Calculated properties

alpha-Al2O3 (space group R-3c), interstitial Rh, charge +2, spin 1/2, about Ci symmetry, nucleus: O with 4 Al at 1.90 to 2.10 Å and 1 Rh at 2.01 Å, 2.01 Å from the atom with the most spin, mean of 4 alike; r2SCAN on HSE06 geometries (remark: in a test radical the isotropic part was over 25% off the all-electron value); ¹⁷O isotropic hyperfine coupling constant -11.2 MHz; A_dip(¹⁷O) (A∥ = A_iso + 2A_dip) -2.57 MHz
orthorhombic HfO2 (space group Pca21, No. 29), tantalum-on-hafnium substitution, charge -1, spin 1, about C1 symmetry, nucleus: O with 2 Hf at 2.08 Å and 1 Ta at 2.12 Å, 2.12 Å from the atom with the most spin; DD-PBE0 on HSE06 geometries (remark: the electron may be partly the host's own); ¹⁷O isotropic hyperfine coupling constant 3.72 MHz; A_dip(¹⁷O) (A∥ = A_iso + 2A_dip) 1.16 MHz; ¹⁷O quadrupole coupling constant 2.02 MHz; Voronoi spin population of the atom 0.068 electrons
monoclinic ZrO2 (space group P21/c), Sr on Zr's site next to Ta on Zr's site, charge -2, spin 1/2, about C1 symmetry, nucleus: O with 1 Zr at 1.99 Å, 1 Ta at 2.00 Å and 1 Sr at 2.44 Å, 2.0 Å from the atom with the most spin; HSE06 hybrid DFT; ¹⁷O isotropic hyperfine coupling constant 6.45 MHz; A_dip(¹⁷O) (A∥ = A_iso + 2A_dip) -2.23 MHz; Voronoi spin population of the atom 0.033 electrons; s-projected spin magnetization within the atom's PAW sphere -0.001 electrons; p-projected spin magnetization within the atom's PAW sphere -0.005 electrons